Calculated properties

DFT (r2SCAN) predicts that Ge_{i} diffusion in cubic GaP (path: the lowest for long-range travel, charge +2) (remark: a rival form or path lies close; not checked against measurements) has a migration volume (positive if pressure raises the barrier) of 3.8 Å³, a slope of the migration barrier with tensile biaxial strain in the (001) plane (minimum over orientations) of -32 meV/%, a slope of the migration barrier with tensile biaxial strain in the (001) plane (maximum over orientations) of -8 meV/%, a slope of the migration barrier with tensile strain under uniaxial stress along [110] (minimum over orientations) of -69 meV/% and a slope of the migration barrier with tensile strain under uniaxial stress along [110] (maximum over orientations) of 37 meV/%.
DD-r²SCAN predicts that Sn migration by the interstitial mechanism in CaF2 (space group Fm-3m) (path: the lowest for long-range travel, charge 0) (remark: depends on the cell's size; a rival form or path lies close; not checked against measurements) has a migration volume (positive if pressure raises the barrier) of 6.9 Å³, a slope of the migration barrier with tensile biaxial strain in the (001) plane (minimum over orientations) of -129 meV/%, a slope of the migration barrier with tensile biaxial strain in the (001) plane (maximum over orientations) of 14 meV/%, a slope of the migration barrier with tensile strain under uniaxial stress along [110] (minimum over orientations) of -165 meV/% and a slope of the migration barrier with tensile strain under uniaxial stress along [110] (maximum over orientations) of 93 meV/%.
DFT (r2SCAN) gives B migration by the interstitial mechanism in hexagonal La2O3 (space group P-3m1) (path: the lowest for long-range travel within one plane, charge -1) (remark: a change of spin could lower the barrier; a rival form or path lies close; not checked against measurements) a migration volume (positive if pressure raises the barrier) of -13.3 Å³.
RPBE predicts that the Zn–vacancy pair moving on the Ni sublattice in Ni (space group No. 225) (path: the lowest for long-range travel) (remark: this method missed its lab check) has a migration volume (positive if pressure raises the barrier) of 1.9 Å³, a slope of the migration barrier with tensile biaxial strain in the (111) plane (minimum over orientations) of -32 meV/%, a slope of the migration barrier with tensile biaxial strain in the (111) plane (maximum over orientations) of -28 meV/%, a slope of the migration barrier with tensile strain under uniaxial stress along [100] (minimum over orientations) of -77 meV/% and a slope of the migration barrier with tensile strain under uniaxial stress along [100] (maximum over orientations) of 37 meV/%.
hybrid DFT (HSE06) predicts that Ta_{i} diffusion in HfSiO4 (space group No. 141) (path: the lowest for long-range travel along one line, charge +2) (remark: a rival form or path lies close; not checked against measurements) has a migration volume (positive if pressure raises the barrier) of 1.6 Å³.
DFT (r2SCAN) predicts that Mo_{i} diffusion in argutite (GeO2) (path: the lowest for long-range travel along one line, charge +2) (remark: a rival form or path lies close; not checked against measurements) has a migration volume (positive if pressure raises the barrier) of -4.3 Å³.
DFT (PBEsol) gives interstitial vanadium diffusion in rhombohedral perovskite LaAlO3 (path: the lowest for long-range travel along one line, charge +2) (remark: rough, as the host's stress is far from linear; a rival form or path lies close; not checked against measurements) a migration volume (positive if pressure raises the barrier) of 1.8 Å³.
DFT (PBEsol) gives N migration by the interstitial mechanism in zinc-blende ZnS (space group F-43m) (path: the lowest for long-range travel, charge -1) (remark: a rival form or path lies close; not checked against measurements) a migration volume (positive if pressure raises the barrier) of 0.5 Å³, a slope of the migration barrier with tensile biaxial strain in the (001) plane (minimum over orientations) of -74 meV/%, a slope of the migration barrier with tensile biaxial strain in the (001) plane (maximum over orientations) of 51 meV/%, a slope of the migration barrier with tensile strain under uniaxial stress along [110] (minimum over orientations) of -49 meV/% and a slope of the migration barrier with tensile strain under uniaxial stress along [110] (maximum over orientations) of 43 meV/%.